Calculated properties

| compound | symmetry | case | theory | remark | net spin moment of the cell [μB] | largest spin moment on one atom [μB] |
|---|---|---|---|---|---|---|
| Cu2ScGaO4 | P-3m1 | neutral Ga self-interstitial, periodic cell with 32 atoms | PW91 | doubtful | 0.102 | 0.022 |